formula & space group & system & theory & remark & lowest zone-centre optic mode frequency (negative when imaginary) [cm^-1] \\
\hline
orthorhombic Ca2 O4 Pd1 & Cmmm, #65 & - & vdW-DF3-opt1 & - & 124.2 \\
trigonal Ag2 Ca1 Pb2 Sc1 & P-3m1, #164 & - & DFT-HSE06 & - & 42.54 \\
trigonal Al3 B1 P3 Sb1 & P3m1, #156 & under an applied pressure of 6 GPa & DFT-PBEsol & - & 33.34 \\
TaVCu6Zn4 & I4/mmm & - & DFT-r2SCAN & - & 87.71 \\
cubic Cu1 Rh2 Zr1 & Fm-3m, #225 & - & DFT-HSE06 & - & 161.4 \\
monoclinic Mg1 O6 Sr1 W1 Y1 & Cm, #8 & - & MACE-MPA-0 (machine-learned potential) & - & 99.69 \\
BaLaMnO4 & I4mm & - & MACE-MPA-0 (machine-learned potential) & - & 45.30 \\
rhombohedral Al2 As4 In5 P3 & R3m, #160 & - & DFT-r2SCAN & - & 29.64 \\
rhombohedral Pb4 S1 Se3 & R-3m, #166 & - & DFT-r2SCAN & - & 27.58 \\
trigonal Au2 In1 Pd1 Sb1 & P3m1, #156 & - & HISS & doubtful: it relaxed to a cell whose proportions differ from the given one's by over 8% & 45.03 \\
orthorhombic Ag1 Al4 Cu3 & Cmmm, #65 & - & DFT-HSE06 & - & 33.24 \\
tetragonal Br1 Te1 Y1 & P4/nmm, #129 & - & vdW-DF2 & - & 50.64 \\